Computed values

trigonal SnPt2S2Se4 (P-3m1) by HSE06+D3(BJ) -> calculated band gap 0.3 eV